First-principles data

According to HSE06 on r2SCAN geometries, an In atom (neighbours O at 2.07, 2.12, 2.18 and 2.34 Å; nearest metal Ga at 3.28 Å; 2.12 Å from the defect) with the most spin in its sphere at an O vacancy with one H 2.6 Å away (charge 0; as H on metal; the missing O was bonded to 4 In; the metals nearest to the vacant site are In at 2.1 Å, In at 2.2 Å, In at 2.6 Å, In at 2.7 Å and Ga at 3.6 Å) in underdense amorphous InGaZnO4 of density 5.53 g/cm³ (remark: a learned potential made the glass; this form is never the stable one in HSE06) has a s contribution to the local spin moment in the PAW sphere of 0.104 electrons, a l = 1 projected spin population in the atom's PAW augmentation sphere of 0.084 electrons and a net spin of d character in the atom's projector augmented-wave sphere of 0.009 electrons.